Calculated properties

crystal; space group; system; functional; specific surface energy [J/m²]
LiCu2Sn; P63/mmc; (10-10) surface, 3.6 Å film; LDA; 1.60